DFT results

* ZrS2Br2 (space group P-1, no. 2), (001)-oriented surface: HSE06, with the vacuum from r²SCAN+rVV10 ionisation energy by HSE06 at the most stable face 6.52 eV, electron affinity by HSE06 4.31 eV
* LiSrBr2Cl (space group Pnma, no. 62): r²SCAN+U, at the ground state's structure estimated depth of Eu²⁺'s 5d level below the conduction band 1.49 eV